First-principles data

β-Si3N4(0001) with 6.0 OH and 6.0 NH per nm², carrying the product of O-H* + Mo(NtBu)2(NMe2)2 → O-Mo(NtBu)2(NMe2)* + HNMe2, H2 adsorbed, 1.50 nm² slab cell, gas phase at 10 Pa
functional: transition-state theory on optB88-vdW//r2SCAN+rVV10
remark: not checked against measurements; the precursor's own reaction is doubtful; the slab has a lower form
lg θeq for molecular adsorption at 250 °C, with no reactions considered: -7.5

adsorbate-free (111) surface of CoSi2 whose outermost trilayer is Si-Co-Si, reaction Hf(NMe2)4 → C8H23HfN4* + H* (by C-H scission; Hf(NMe2)4 = tetrakis(dimethylamido)hafnium) at a full inhibitor layer of (dimethylamino)trimethylsilane (bound by SiMe3(NMe2) → SiC5H14N* + H*; 2.7 per nm²), 1.10 nm² slab cell, gas phase at 10 Pa
functional: transition-state theory on optB88-vdW//r2SCAN+rVV10
remark: not checked against measurements; from a constrained structure, not a true saddle; the final products' energy is unknown; with estimated vibrations
log10 of the net rate per site in s⁻¹ at 150 °C, for this reaction in the absence of competing ones: -45.4
log10 of the net rate per site in s⁻¹ at 250 °C, for this reaction in the absence of competing ones: -38.4
log10 of the net rate per site in s⁻¹ at 350 °C, for this reaction in the absence of competing ones: -33.6

amorphous SiO2 with 4.1 OH/nm², tetrakis(dimethylamido)molybdenum adsorbed on a full inhibitor layer of bis(dimethylamino)dimethylsilane (bound by SiMe2(NMe2)2 + H* → SiC4H12N* + C2H7N; 2.1 per nm²), 1.45 nm² surface unit cell
functional: r2SCAN+rVV10
remark: not checked against measurements; one patch of a glass that a learned potential made; the slab has a lower form
molecular ΔE_ads (negative for binding): -0.65 eV

bare Mo(110), reaction [C4H9S]* + InMe3 → Me* + [C4H9S]InMe2* (InMe3 = trimethylindium) at a full inhibitor layer of butanethiol (bound by BuSH → C4H9S* + ½ H2; 5.9 per nm²), less one molecule per cell,, 1.54 nm² cell, gas at 10 Pa
functional: transition-state theory on r2SCAN+rVV10
remark: not checked against measurements; from a constrained structure, not a true saddle; other bonds change too; the product can fall back, so it assumes a further step that takes 1 s; the separated products may be too high; the top may be a constrained point on the way into the layer; with estimated vibrations
log10 of the net rate per site in s⁻¹ at 150 °C, for this reaction in the absence of competing ones: -7.1
log10 of the net rate per site in s⁻¹ at 250 °C, for this reaction in the absence of competing ones: -7.3

clean (100) surface of TiN, reaction [C4H9S]* + AlHMe2 → Me* + [C4H9S]AlHMe (AlHMe2 = hydridodimethylaluminium) at a full inhibitor layer of butanethiol (bound by BuSH → C4H9S* + ½ H2; 5.6 per nm²), 1.78 nm² surface unit cell
functional: r2SCAN+rVV10
remark: not checked against measurements; other bonds change too; the reference layer relaxed to a lower form
ΔE_rxn (separated reactants → separated products): 1.18 eV

hydroxylated monoclinic ZrO2(-111), with 4.5 bridging OH per nm², carrying the product of O-H* + Ru(PhEt)(Et-chd) → O-Ru(PhEt)(Et-chd·H)*, H2 adsorbed, 1.33 nm² cell
functional: r2SCAN+rVV10
change in the cell's dipole moment on adsorption (positive if its positive end points outward): 0.11 e Å
ZPVE contribution to the adsorption energy: 0.08 eV
ΔS_ads (harmonic, 250 °C, 1 bar): -94 J/(mol K)

bare Cu(111) surface, reaction HfCpCl3 → Hf(C5H5)Cl2* + Cl* (HfCpCl3 = trichloro(cyclopentadienyl)hafnium) at a full inhibitor layer of acetic acid (bound by AcOH → C2H3O2* + ½ H2; 6.7 per nm²), 1.48 nm² slab cell, gas phase at 10 Pa
functional: transition-state theory on r2SCAN+rVV10
remark: not checked against measurements; an unconfirmed saddle; the inhibitors move aside, over an unknown barrier; the product can fall back, so it assumes a further step that takes 1 s; with estimated vibrations
log10 of the net rate per site in s⁻¹ at 150 °C, for this reaction in the absence of competing ones: -7.8
log10 of the net rate per site in s⁻¹ at 250 °C, for this reaction in the absence of competing ones: -6.6
log10 of the net rate per site in s⁻¹ at 350 °C, for this reaction in the absence of competing ones: -6.8

bare Pt(111) surface, reaction C4H9S* → C4H8 + SH* at a full inhibitor layer of butanethiol (bound by BuSH → C4H9S* + ½ H2; 5.4 per nm²), 1.67 nm² surface unit cell
functional: transition-state theory on rev-vdW-DF2//r2SCAN+rVV10
remark: r2SCAN+rVV10 missed its lab check on layers' densities and losses; a higher saddle may lie on the way; the reference surface relaxed to a lower form; with estimated vibrations
Arrhenius activation energy of the forward reaction at 250 °C: 1.54 eV
log10 k_fwd (k_fwd in s⁻¹) at 250 °C: -1.9

bare W(110) surface, reaction Mo(MeCp)(CO)2(NO) → Mo(MeCp)(CO)2(NO)* (between the inhibitors; Mo(MeCp)(CO)2(NO) = dicarbonyl(methylcyclopentadienyl)(nitrosyl)molybdenum) at a full inhibitor layer of butanethiol (bound by BuSH → C4H9S* + ½ H2; 6.1 per nm²), less one molecule per cell,, 1.48 nm² surface unit cell
functional: optB88-vdW//r2SCAN+rVV10
remark: not checked against measurements; the reference layer relaxed to a lower form; the top may be a constrained point on the way into the layer
ETS relative to the separated reactants: 0.69 eV
activation barrier from the adsorbed state: 1.54 eV

amorphous HfO2 with 6.7 OH/nm², reaction C2H5S2* + H* → ethanedithiol at a full inhibitor layer of 1,2-ethanedithiol (bound by ethanedithiol + OH* → C2H5S2* + H2O; 3.3 per nm²), 1.19 nm² surface unit cell
functional: transition-state theory on HSE06-D3(BJ)//r2SCAN+rVV10
remark: r2SCAN+rVV10 missed its lab check on layers' densities and losses; one patch of a glass that a learned potential made
Arrhenius activation energy of the forward reaction at 250 °C: 0.82 eV
log10 k_fwd (k_fwd in s⁻¹) at 250 °C: 5.8
lg(k_rev/s⁻¹), T = 250 °C: 11.4
Arrhenius activation energy for product desorption into the gas phase at 250 °C: 1.25 eV
log10 of the desorption rate constant of the gaseous product in s⁻¹ at 250 °C: 5.1

hydroxylated rutile SnO2(110), with 4.7 terminal OH and 4.7 bridging OH per nm², reaction Ru(dmbd)(CO)3 → Ru(dmbd)(CO)2* + CO (Ru(dmbd)(CO)3 = tricarbonyl(2,3-dimethylbutadiene)ruthenium), 1.29 nm² cell
functional: r2SCAN+rVV10
remark: not checked against measurements; sensitive to the slab's thickness
reaction energy to the adsorbed products, relative to the separated reactants: 0.63 eV
ΔE_rxn (separated reactants → separated products): 0.73 eV
by-product desorption energy: 0.10 eV

bare Ru(0001) surface, reaction Co(iPr-amd)2 → Co(iPr-amd)* + iPr-amd* (Co(iPr-amd)2 = bis(N,N'-diisopropylacetamidinato)cobalt), 1.57 nm² slab cell, gas phase at 10 Pa
functional: transition-state theory on optB88-vdW//r2SCAN+rVV10
remark: r2SCAN+rVV10 missed its lab check on sticking probabilities; a higher saddle may lie on the way; crowded by its periodic images; the adsorbed molecule has a nearly broken bond; with estimated vibrations
log k (base 10, k in s⁻¹) for the surface reaction from the adsorbed state at 250 °C: 12.6

wurtzite-type CoO(0001) surface with a bridging OH coverage of 5.7 nm⁻² (model of the native oxide of Co), MoCl5 adsorbed on a full inhibitor layer of aniline (bound by aniline + OH* → C6H6N* + H2O; 3.6 per nm²), less one molecule per cell,, 1.40 nm² surface unit cell
functional: rev-vdW-DF2//r2SCAN+rVV10
remark: not checked against measurements; includes a rearrangement of the surface; the reference layer relaxed to a lower form; this method nearly closes the oxide's gap
molecular ΔE_ads (negative for binding): -2.09 eV

amorphous Al2O3 with 7.2 OH per nm², reaction Si3H8 → SiH(SiH3)2* + H* (with one of the surface's OH pulled off it and onto the Si in the product's settled form, so that the unit has no bond to the surface), 1.11 nm² cell
functional: ωB97M-V//r2SCAN+rVV10
remark: not checked against measurements; a product has no bond to the surface, and might desorb; one patch of a glass that a learned potential made; the slab has a lower form
reaction energy to the adsorbed products relative to the separated reactants (annealed surface): -0.29 eV

amorphous WO3 with 4.1 OH per nm² (a model of tungsten's native oxide), carrying the product of O-H* + Ru(dmbd)(CO)3 → O-Ru(CO)3(dmbd·H)*, reaction Ru(CO)3(dmbd·H)* + H2 → Ru(CO)2(dmbd·H)(H2)* + CO, 1.46 nm² surface unit cell
functional: r2SCAN+rVV10
remark: one patch of a glass that a learned potential made; the saddle may be that of another motion
dTS(Ru–H) of the bond formed in the reaction: 2.86 Å
Ru–C separation at the saddle point for the bond that breaks: 3.94 Å
minimum possible magnitude of the transition state's imaginary frequency: 70 cm^-1

bare Ir(111), reaction HfCl4 → HfCl3* + Cl* at a full inhibitor layer of butanethiol (bound by BuSH → C4H9S* + ½ H2; 5.7 per nm²), less one molecule per cell,, 1.59 nm² cell, gas at 10 Pa
functional: transition-state theory on r2SCAN+rVV10
remark: not checked against measurements; with estimated vibrations
activation energy for reaction out of the adsorbed state from the Arrhenius equation at 250 °C: 1.34 eV
log10(A / s⁻¹) for the reaction from the adsorbed state at 250 °C: 13.1
log k (base 10, k in s⁻¹) for the surface reaction from the adsorbed state at 250 °C: 0.2
lg(k_rev/s⁻¹), T = 250 °C: 3.2
log10 of the forward rate per site in s⁻¹ at 250 °C, ignoring the reverse reaction: -3.4

hydroxylated hexagonal La2O3(0001), with 10.0 OH per nm², reaction O-H* + MoCl5 → O-MoCl4* + HCl at a full inhibitor layer of aniline (bound by aniline + OH* → C6H6N* + H2O; 3.3 per nm²), 1.20 nm² cell
functional: HSE06-D3(BJ)//r2SCAN+rVV10
remark: not checked against measurements; a surface atom is drawn up, over an unknown barrier; from a constrained structure, not a true saddle; the reference layer relaxed to a lower form; the slab has a lower form; the surface has many forms, and lower ones may exist; the true top may be higher
ETS relative to the separated reactants: -0.43 eV
change in transition-state energy due to the inhibitor (inhibited − uninhibited, most favorable site on each): 3.79 eV

clean (110) surface of NiAl, tetrakis(tert-butoxo)hafnium adsorbed, 0.92 nm² surface unit cell
functional: transition-state theory on optB88-vdW//r2SCAN+rVV10
remark: not checked against measurements; crowded by its periodic images
Arrhenius Ea for molecular desorption at 250 °C: 1.98 eV
log10 of the rate constant for non-dissociative desorption in s⁻¹ at 150 °C: 0.5
log10 of the rate constant for non-dissociative desorption in s⁻¹ at 250 °C: 5.1
log10 of the rate constant for non-dissociative desorption in s⁻¹ at 350 °C: 8.1
log10 of the rate constant for non-dissociative desorption in s⁻¹ at 450 °C: 10.3